DFT results

r2SCAN meta-GGA predicts that the (20-1) surface of Ag2Al2SeS3 (C2) has an E$_{surf}$ of 0.50 J/m2.